DFT results

V3Rh5 (space group Cmmm) by DFT-r2SCAN -> resistivity times mean free path along worst axis 16.8 ×10⁻¹⁶ Ω m²
K2MoCl2F4 (space group C2/m) by r2SCAN+U shifted to the HSE06 gap -> calculated onset above band gap 2.33 eV, onset of direct absorption at 10 per μm 5.60 eV, direct absorption at 589 nm 0.00 per μm, efficiency of an ideal solar cell 0.5 μm thick by direct absorption 0.5 %
ZrGeSi (space group Cmcm) by DFT-r2SCAN -> shear modulus 90.3 GPa, Young's modulus 218 GPa, Poisson ratio 0.21, density 6.07 g/cm³, hydrostatic bulk modulus 123 GPa, universal anisotropy index 0.19
VCrB (space group Cmcm) by DFT-r2SCAN -> reflectance (450 nm) 54 %, reflectance (550 nm) 58 %, reflectance (633 nm) 59 %, reflectance (650 nm) 59 %
Pa4H15 (space group I-43d) by DFT-r2SCAN -> calculated band gap 0.00 eV
CsEuMnO3 (space group Cmcm) by r2SCAN+U -> field gradient Vzz (Cs) 9.29 ×10²¹ V/m², field gradient's asymmetry (Cs) 0.03, quadrupole coupling size (Cs) 0.770 MHz, highest NQR line (Cs) 0.165 MHz, field gradient Vzz (Mn) -8.81 ×10²¹ V/m², field gradient's asymmetry (Mn) 0.69
Ca2Rh4AuSb3 (space group P-4m2) by DFT-r2SCAN -> formation energy -0.67 eV/atom
NiRh2Ga3 (space group P4/mmm) by DFT-r2SCAN -> volume 13.0 Å³/atom
Ba2PtSn6 (space group P-3m1) by DFT-r2SCAN -> states at Fermi level with spin-orbit coupling 0.39 per eV per atom
Sc6As2PS3 (space group C2/m) by DFT-r2SCAN -> mean interband ε2 from 800 to 2500 nm 3.1
northupite (Na3Mg(CO3)2Cl) by DFT-r2SCAN -> formation energy -2.05 eV/atom
C26H10F2N4S2 (space group P-1) by r2SCAN+rVV10 -> bulk modulus 14 GPa